InB3N4 (C2/m) by TPSS -> N(E) within ~0.4 eV of E_F 0.114 states/eV per atom
YMn3Nb3Ge6 (P6mm), -0.8% equibiaxial strain in (0001) by DFT-PBEsol -> N(E) within ~0.4 eV of E_F 0.499 states/eV per atom, spin polarization P close to the Fermi level 12.84 %, largest local magnetic moment (spin contribution) 2.003 Bohr magnetons, strain energy 1.905 meV/atom, average in-plane stress (σ_xx + σ_yy)/2 (tensile > 0) -2.418 GPa